Q: What does PET-OMat-S (machine-learned potential) give for Co substituting for Zn in Cu2ZnGeTe4 in I-4 (1 in 4)?
A: The substitution energy is 1.15 eV.

Task: estimate the r2SCAN+D3(BJ) result for a C atom occupying an O lattice site (CO) (site 1 of 4) in grossite (CA2) (site fraction 1/28).
Answer: substitution energy 8.96 eV

Task: estimate the r2SCAN meta-GGA result for a Ga atom occupying a Hg lattice site (GaHg) in MnHgTe$_2$ in R$\bar{3}$m, No. 166 (site fraction 1/7) (remark: doubtful: it relaxed to a cell whose proportions differ from the given one's by over 8%).
Answer: substitution energy -0.16 eV

Q: What does DFT (PBEsol) give for a S atom occupying an O lattice site (SO) (site 3 of 3) in NaPb$_2$O$_6$I in P2$_1$/c, No. 14 (site fraction 1/24)?
A: The substitution energy is 2.43 eV.

Task: estimate the HSE06+D3(BJ) result for a Br atom occupying a S lattice site (BrS) (next to 2 Sn and 1 Ti) in ordered Zr$_{0.5}$Ti$_{0.5}$SnS$_4$ in P2/m, No. 10 (site fraction 1/16) (remark: doubtful: it includes the strain energy of another functional's geometry).
Answer: substitution energy -0.44 eV

Q: What does r2SCAN+SOC give for an Ag atom occupying a Zn lattice site (AgZn) in Ir$_3$Zn in I4/mmm, No. 139 (site fraction 1/8)?
A: The substitution energy is 1.81 eV.

Task: estimate the DFT (PBEsol) result for a S atom occupying a N lattice site (SN) in Hf$_2$InN in R$\bar{3}$m, No. 166 (site fraction 1/7).
Answer: substitution energy 1.83 eV

Task: estimate the vdW-DF-cx result for a Zr atom occupying a Nb lattice site (ZrNb) in ordered Ta$_{0.5}$Nb$_{0.5}$W in F$\bar{4}$3m, No. 216 (site fraction 1/8) (remark: doubtful: it includes the strain energy of another functional's geometry).
Answer: substitution energy 0.62 eV

Task: estimate the HSE06 hybrid DFT result for an As atom occupying a Sb lattice site (AsSb) in BaMg$_2$Sb$_2$ in C2/c, No. 15 (site fraction 1/16) (remark: doubtful: it includes the strain energy of another functional's geometry).
Answer: substitution energy -0.43 eV

Task: estimate the DFT (PBEsol) result for a Ta atom occupying a Hf lattice site (TaHf) (site 1 of 3) in Hf$_5$N$_4$ in R$\bar{3}$m, No. 166 (site fraction 1/20).
Answer: substitution energy 1.63 eV

Q: What does r2SCAN meta-GGA give for a Co atom occupying an In lattice site (CoIn) in spinel cadmium indate in Fd$\bar{3}$m, No. 227 (site fraction 1/8)?
A: The substitution energy is 1.91 eV.

Q: What does PET-OMAD-S (machine-learned potential) give for Cd substituting for Mg (next to 4 Ir and 10 Mg) in Mg6Ir2Ag in P-3m1 (1 in 24)?
A: The substitution energy is 0.07 eV.

Task: estimate the PET-MAD-S 1.6 (machine-learned potential) result for a Ge atom occupying an Ir lattice site (GeIr) in Nb$_3$Ir in Pm$\bar{3}$n, No. 223 (site fraction 1/8).
Answer: substitution energy 0.53 eV

Task: estimate the r2SCAN+rVV10 result for a Mn atom occupying a Cu lattice site (MnCu) in chalcopyrite copper aluminum telluride (site fraction 1/8) (remark: doubtful: it includes the strain energy of another functional's geometry).
Answer: substitution energy 0.69 eV

Task: estimate the HSE06 hybrid DFT result for a Pd atom occupying a Cu lattice site (PdCu) in orthorhombic SrCuO$_2$ (site fraction 1/8).
Answer: substitution energy 0.00 eV

Q: What does rVV10 give for Br substituting for S (site 1 of 6) in Sb2S3 in P-1 (1 in 24)?
A: The substitution energy is 0.29 eV.

Q: What does HSE06 hybrid DFT give for a W atom occupying a vanadium lattice site ($\mathrm{W_{V}}$) in VIr$_3$ in Pm$\bar{3}$m, No. 221 (site fraction 1/8)?
A: The substitution energy is 0.80 eV.

Q: What does SevenNet-0 (machine-learned potential) give for an Ag atom occupying a Mg lattice site (AgMg) in MgSc$_2$Ni in P4/mmm, No. 123 (site fraction 1/8)?
A: The substitution energy is -0.27 eV.

Q: What does r2SCAN meta-GGA give for Hf substituting for Nb in NbCoAl in I4mm (1 in 9)?
A: The substitution energy is -0.15 eV.

Q: What does r2SCAN meta-GGA give for a Bi atom occupying a Zn lattice site (BiZn) in stannite CZGS in I$\bar{4}$2m, No. 121 (site fraction 1/4)?
A: The substitution energy is 3.30 eV.

Task: estimate the r2SCAN+SOC result for a Lu atom occupying a Ti lattice site (LuTi) (site 2 of 2) in D024 TiPt$_3$ in P6$_3$/mmc, No. 194 (site fraction 1/8) (remark: doubtful: it includes the strain energy of another functional's geometry).
Answer: substitution energy -0.79 eV

Task: estimate the rVV10 result for a Sb atom occupying a S lattice site (SbS) (site 5 of 6) in anorpiment (diarsenic trisulfide) in P$\bar{1}$, No. 2 (site fraction 1/24).
Answer: substitution energy 1.48 eV

Task: estimate the HSE06 hybrid DFT result for a Ti atom occupying a Zr lattice site ($\mathrm{Ti_{Zr}}$) in zirconium vanadate in Pa$\bar{3}$, No. 205 (site fraction 1/4) (remark: doubtful: it includes the strain energy of another functional's geometry).
Answer: substitution energy 1.53 eV

Task: estimate the WC result for an Y-on-La substitution (Y(La)) in rhombohedral La2FeSnO6 in R-3 (1 in 6) (remark: not the ground state; doubtful: it includes the strain energy of another functional's geometry).
Answer: substitution energy 0.13 eV